RPBE//rev-vdW-DF2 run on reaction of adsorbed NH₂ with adsorbed O to give adsorbed NH and OH on the Si-terminated hexagonal MoSi₂(101̄1) surface finished: E_a relative to separately adsorbed reactants = 1.11 eV
r²SCAN run on amorphous phase of InGaZnO₄ (270 K/ps quench), O atom (bonded to 1 In and 2 Zn; to 1 In, 1 Ga and 2 Zn without the defect; 2.54 Å from the defect) at an O vacancy (charge 0; the missing O was bonded to 2 In, 1 Ga and 1 Zn; nearest metals Ga at 1.5 Å, Zn at 2.2 Å, In at 2.3 Å, In at 2.8 Å and Ga at 3.3 Å) (remark: not checked against measurements; a learned potential made the glass; with the core hole its sign may differ) finished: O 1s XPS binding energy shift (initial-state approximation) referenced to the mean of all O sites in the defect-free film = -0.02 eV, initial-state ΔBE(O 1s) vs. the same atom without the defect = -0.59 eV
optB88-vdW//r²SCAN+rVV10 run on clean molybdenum (110) surface, reaction MoCl5 → MoCl4* + Cl* at a full inhibitor layer of benzaldehyde (bound by benzaldehyde → C7H5O* + ½ H2; 2.0 per nm²), simulation cell cross-section 1.54 nm² (remark: not checked against measurements; other bonds change too; the inhibitors move aside, over an unknown barrier) finished: final-state energy with products adsorbed, relative to reactants at infinite separation = -4.72 eV
DD-RSH-CAM run on yttrium aluminum garnet (Y₃Al₅O₁₂), Hf substituting for Y (remark: spin-orbit coupling matters here, and is left out; less sure for a partly filled d or f shell; a lower state may be missing; the host's gap may be too wide; this method missed its lab check) finished: (0/+) level relative to the valence band maximum = 6.68 eV, (0/+) level's depth below the conduction band minimum = 1.41 eV
r²SCAN-D4//ωB97X-D3(BJ) run on gas-phase dissociative electron attachment e⁻ + SnH(OMe)2 → Sn(OMe)2⁻ + H (remark: not checked against measurements) finished: minimum energy thermochemically required for the reaction at 0 K = 0.25 eV
a collision-limit estimate on ωB97M-V//PBE0-D3(BJ) run on gas-phase reaction [Nb(OMe)5]2 → 2 Nb(OMe)5 (remark: not checked against measurements) finished: common logarithm of an upper bound on the high-pressure-limit rate constant in s⁻¹ at 200 °C = 5.6, common logarithm of an upper bound on the high-pressure-limit rate constant in s⁻¹ at 300 °C = 8.3, common logarithm of an upper bound on the high-pressure-limit rate constant in s⁻¹ at 400 °C = 10.2
r²SCAN+rVV10//rev-vdW-DF2 run on C15 ScAl₂ (remark: not checked against measurements; counts from a magnetic state of an element, which rev-vdW-DF2 finds nonmagnetic) finished: temperature-dependent free energy of formation evaluated at 200 °C in the harmonic approximation = -0.521 eV/atom, temperature-dependent free energy of formation evaluated at 300 °C in the harmonic approximation = -0.516 eV/atom, temperature-dependent free energy of formation evaluated at 400 °C in the harmonic approximation = -0.511 eV/atom
one-shot HSE06 on r²SCAN+rVV10 orbitals and geometries run on unsupported (101) nanosheet comprising 8 cationic layers of orthorhombic Pca21-HfO₂, polar axis along c, 1 H₂O adsorbed on each surface and 1 H⁺ transferred from the positive to the negative surface per 36 Å² cell (remark: not checked against measurements; sensitive to the arrangement of H; the k-mesh can miss a band edge) finished: ionization energy I at the face with positive polarization charge = 7.06 eV, ionization energy of the negative polar surface = 7.32 eV, E_vac − E_CBM at the positive polar face = 1.27 eV, electron affinity (negative polarization face) = 1.53 eV, calculated band-gap energy (counting any surface states) = 5.8 eV
r²SCAN+rVV10 run on H-terminated Si(110) except at the reaction site, reaction BH3(g) → BH2* + H* (dissociative adsorption) at two top atoms that surface each other across a trough (bare Si and bare Si), periodic surface cell, 1.25 nm² finished: B-Si bond length of the newly formed bond in the product = 2.06 Å, H-Si bond length of the newly formed bond in the product = 1.61 Å
RPBE ΔSCF on r²SCAN+rVV10 geometries run on adsorbate-free Cu(111), surface Cu atom (bonded to 9 Cu, and to N of the adsorbate; 0.2 Å above the adsorbate-free surface's top heavy atom; one of 2 alike) beside intact adsorbed SiMe2(NMe2)2, areal coverage of 1.14 per square nanometer (remark: its lab check passed, but had no case like this) finished: Fermi-referenced Cu 2p3/2 XPS binding energy calibrated to a single measured peak = 932.45 eV, E_B(Cu 2p3/2) − E_B(substrate Cu 2p3/2) = -0.36 eV
B2GP-PLYP-D3(BJ)//ωB97X-D3(BJ) run on dissociation of gaseous LuCl into Lu and Cl atoms (remark: not checked against measurements; includes a large, rough spin-orbit shift; an atom's spin-orbit lowering may be too small) finished: bond dissociation energy D_0 = 5.72 eV
ωB97X-D3(BJ) run on gaseous B(NHMe)3, name: tris(methylamino)borane finished: vibrational zero-point energy = 4.619 eV
ωB97M-V/SMD//B3LYP-D4 with 12 explicit outer waters run on [InCl₅(H₂O)]²⁻ in aqueous solution, octahedral, S = 0 finished: combined IAO charge of all outer-sphere H2O molecules = -0.24 e
LC-ωPBE-D3(BJ)/SMD//B3LYP-D4 run on H₃PO₄-facilitated water attack on cluster-modeled SiGe (Ge(SiH₃)(OH)₂-SiH₃) with Ge-Si bond rupture in an aqueous medium, 1 M etchant, +3 explicit H2O, direct reaction, no adduct formed (remark: this method missed its lab check) finished: relative Gibbs energy of the pre-reactive complex (25 °C, separated reactants as zero) = 7.8 kJ/mol, G(TS1) − G(separated reactants) at 25 °C (forming Ge–O and breaking Ge–Si with H transfer) = 184.5 kJ/mol, relative Gibbs energy ΔG of the intermediate (bond cleaved, incoming group bound to the central atom, 25 °C, separated reactants as zero) = 172.7 kJ/mol, free energy of the hydrogen-transfer transition state TS2 with respect to the isolated reactants at 25 °C = 182.4 kJ/mol, free energy of the product complex with respect to the isolated reactants at 25 °C = 0.2 kJ/mol
r²SCAN run on cubic Al₃Zr (remark: not checked against measurements) finished: S_e,closed/S_FS (area ratio, closed electron pockets to total Fermi surface) = 93 %, closed hole pockets, proportion of FS area = 7 %
rev-vdW-DF2 run on the reaction CH* + O* → OH* + C* on W(110) finished: carbon-hydrogen distance in the activated complex (bond being broken) = 1.59 Å, H–O distance in the transition state, forming bond = 1.24 Å, abs(ν_imag) at the TS, rigid slab = 1519 cm⁻¹, net Bader charge of the adsorbate at the transition state = -1.96 e, zero-point energy correction to the forward activation energy = -0.13 eV
r²SCAN run on Ru (space group No. 194), free-standing (101̄0) slab, 1.17 nm thick,, 10 atomic layers thick, outermost Ru layer on each side 0.78 Å from the subsurface layer before relaxation (remark: magnetic here, unlike the bulk, perhaps spuriously) finished: relaxed interlayer distance between layers 1 and 2 from the top = 0.688 Å, relaxed interlayer distance between layers 2 and 3 from the top = 1.543 Å, relaxed interlayer distance between layers 3 and 4 from the top = 0.773 Å
harmonic transition-state theory on rev-vdW-DF2 run on decomposition of surface-bound C₂H₄ to 2 surface-bound CH₂ fragments on the Ir(211) facet (remark: this method missed its lab check on barriers) finished: log₁₀ of the forward rate constant k_f (s⁻¹) at 200 °C = 2.4, log₁₀ of the forward rate constant k_f (s⁻¹) at 300 °C = 4.3, log₁₀ of the forward rate constant k_f (s⁻¹) at 400 °C = 5.7, base-10 logarithm of the per-site reverse rate constant in s⁻¹ at 300 °C and unit coverages = 1.6, log10 of the reactive sticking probability at 300 °C = 0.0
rev-vdW-DF2 run on Mo_6 cluster on monolayer MoTe₂, lowest-energy structure found, unreacted with the surface (remark: the same calculation in r2SCAN+rVV10 missed its lab check; an atom lies within the surface; includes the cost of raising sunken adatoms to the surface; rests on an intact structure that is metastable against reacting with the surface) finished: per-atom dissociation energy of the supported cluster into isolated adatoms = 0.22 eV, E_(N−1) + E_1 − E_N (adsorbed clusters and isolated adatom) = 1.26 eV
ωB97M-V/SMD//B3LYP-D4 run on aqueous Si(OH)₃-F + H2O reaction (Si–F cleavage assisted by NH₃), 1 M etchant, 3 more waters treated explicitly, associative channel, distinct from the lowest-lying path found (remark: this method missed its lab check) finished: Δ‡G at 25 °C (greatest increase from the reactants or any preceding local minimum) = 37.3 kJ/mol
ωB97M-V//ωB97X-D3(BJ) run on gaseous Hf(NEtMe)4, name: tetrakis(ethylmethylamido)hafnium (TEMAH) (remark: not checked against measurements; more diffuse functions might bind the anion more; the ion is at best metastable) finished: electron affinity E(optimized neutral) − E(optimized anion) = -0.73 eV, E(neutral) − E(anion) at the anion's equilibrium geometry = 0.20 eV
ωB97M-V/SMD//B3LYP-D4 run on second reaction intermediate for Si–N bond cleavage by H₃PO₄ in the silicon nitride cluster model Si(NHSiH₃)(NH₂)₂-NHSiH₃ in aqueous solution, 3 further explicit waters, etchant at 1 mol/L, associative path; at this point: adduct finished: Si–N(leaving group) Wiberg bond index = 0.43, IAO charge on the central Si atom = 1.74 e, IAO partial charge of the leaving nitrogen atom = -0.93 e, Wiberg bond order (WBO) of the new silicon–oxygen bond = 0.66
rev-vdW-DF2//r²SCAN+rVV10 run on adsorbed O₂ on a bare β-Si₃N₄ (0001) surface, coverage 0.67 per nm², reacted: split into O (on N and Si) and O (on Si), 1 O-O bond opened (remark: not checked against measurements; the surface is metastable, as it has a lower form; other products may be lower) finished: adsorption energy of the reacted state relative to the gas-phase molecule (negative if exothermic) = -2.61 eV
HSE06 run on monoclinic ZrO2 (space group P21/c), Ca on Zr's site, net spin 1 μB at charge -1 and 0 μB at charge -2 (remark: one charge is never the lowest (negative U); the carrier changes its orbital on the way; from an extrapolated curve; such barriers missed their lab check, and real ones can be far lower) finished: electron capture barrier from Marcus theory (initial charge state -1) = 1.97 eV
r²SCAN run on SiC (space group P63mc), Ga on Si's site at the Si core of the basal 90° Shockley partial, 4H polytype, Burgers vector 1/3⟨1-100⟩, line along ⟨11-20⟩, glide plane (0001), core structure: glide set, with the double-period reconstruction, one defect per 12.3 Å of line finished: shortest interatomic distance from Ga in the bulk crystal (charge state -1) = 2 Å, Löwdin charge of Ga in the bulk, charge state -1 = 0.53 e
CCSD(T)//PBE0-D3(BJ) run on the gas-phase reaction TiBr3 → TiBr2 + Br finished: enthalpy of bond dissociation at 298 K = 370.9 kJ/mol
LAK run on Cu1 Ge1 Zr1 (space group No. 62), r²SCAN meta-GGA geometry, axes labelled c, a, b from longest to shortest finished: ballistic conductance per unit area across the (001) plane = 0.311 ×10¹⁵ S/m², ballistic conductance per unit area across the (100) plane = 0.455 ×10¹⁵ S/m², ballistic conductance per unit area across the (010) plane = 0.337 ×10¹⁵ S/m², ballistic conductance per unit area across the (110) plane = 0.361 ×10¹⁵ S/m², ballistic conductance per unit area across the (101) plane = 0.421 ×10¹⁵ S/m², ballistic conductance per unit area across the (011) plane = 0.334 ×10¹⁵ S/m²
r²SCAN-D4//ωB97X-D3(BJ) run on gas-phase dissociative ionization e⁻ + LaCl3(OMe2) → LaCl2(OMe2)⁺ + Cl + 2 e⁻ (remark: not checked against measurements) finished: minimum energy thermochemically required for the reaction at 0 K = 10.57 eV
HSE06 ΔSCF run on Si3N4 on the polar faces of GaN, Si atom (bonded to 3 N at 1.73 to 2.10 Å and 1 Ga at 2.52 Å; 2.5 Å from the defect's centre; 1.7 Å into the amorphous Si3N4 from the interface at the Ga face (0001) of GaN) at a Ga dangling bond (backed by three N) (charge -1; 0.5 Å into the GaN from the interface at the Ga face (0001) of GaN) in a stack (remark: atoms' shifts narrowly missed their lab check; one small model of the interface; the defect has rebonded away from its first site; the frozen core made Si's shifts 12% too large in test molecules) finished: Si 2p CLS vs. mean BE inside defect-free a-Si₃N₄ = -0.85 eV
ωB97M-V//ωB97X-D3(BJ) run on ZrF₃⁻ formation by electron attachment to gas-phase ZrHF₃ with loss of a neutral hydrogen atom (remark: not checked against measurements) finished: minimum energy thermochemically required for the reaction at 0 K = 2.15 eV
transition-state theory on rev-vdW-DF2//r²SCAN+rVV10 run on clean TiN(100), (1-ethyl-1,4-cyclohexadiene)(ethylbenzene)ruthenium adsorbed on a full inhibitor layer of butylphosphonic acid (bound by BuPO3H2 → PC4H10O3* + ½ H2; 5.6 per nm²), 1.78 nm² supercell, gas pressure 10 Pa (remark: not checked against measurements; its electronic state is in doubt; with estimated vibrations) finished: log₁₀ of the equilibrium fractional surface coverage of the undissociated molecule at 250 °C, reactions excluded = -11.7
rev-vdW-DF2 run on solid Hf(C7H7)(C5H4Me) (C7H7 has SMILES C1=CC=C[CH-]C=C1), molecular crystal, sp. gr. P21/c, Z(primitive) = 4, assumed isotypic with the Zr analogue finished: Hf-C bond length (avg.) = 2.373 Å, closest approach of carbon and hydrogen atoms in different molecules = 2.56 Å, shortest H···H contact between neighboring molecules = 2.17 Å, shortest C···C contact between neighboring molecules = 3.49 Å